First-principles data

rev-vdW-DF2 run on α-cristobalite SiO2(101) with 4.9 single silanols per nm², band of the rock of CH3 bonded to N (the 3rd highest in wavenumber of 4 such; 5 modes per cell) at the reacting site after the step O-SiMe3* + SiH(NMe2)3 → O-SiH(NMe2)2* + SiMe3(NMe2) (earlier: SiMe3(NMe2) binds at O-H and loses NMe2 as HNMe2), 1.6 nm² cell (remark: such values missed their lab check in r2SCAN+rVV10; the product may have lower forms) finished: harmonic wavenumber (intensity-weighted mean) = 1108 cm-1
r²SCAN+rVV10 run on bare α-Al2O3(0001), band of the C-H stretch of CH3 bonded to Si (the higher in wavenumber of 2 such; one mode per cell) at the reacting site after the step SiMe3Cl → SiMe3* + Cl*, 1.4 nm² cell (remark: such values missed their lab check in r2SCAN+rVV10; other bonds also changed, which the equation doesn't show; the product may have lower forms) finished: harmonic wavenumber = 3029 cm-1, anharmonic wavenumber (Morse estimate) = 2903 cm-1, harmonic wavenumber with D in place of H = 2214 cm-1
r²SCAN+rVV10 run on amorphous InGaZnO4 with 6.9 OH per nm², band of the bend of OH bonded to In and Zn (the higher in wavenumber of 2 such; one mode per cell) at the reacting site before the step O-H* + O-SiH2(NEt2)* → (O)2SiH2* + HNEt2 (earlier: SiH2(NEt2)2 binds at O-H and loses NEt2 as HNEt2), 1.2 nm² cell (remark: such values missed their lab check in r2SCAN+rVV10; one small patch, and a learned potential made the glass) finished: harmonic wavenumber = 880 cm-1, harmonic wavenumber with D in place of H = 647 cm-1
GGA-PBEsol run on clean p(2×2)-reconstructed Ge(100) surface with asymmetric dimers, band of the Mo-O stretch of O bonded to Mo (one mode per cell) at the reacting site after the step MoO2Cl* → MoO2* + Cl* (earlier: MoO2Cl2 dissociates at its bond to Cl), 1.3 nm² cell (remark: the product may have lower forms) finished: harmonic wavenumber = 945 cm-1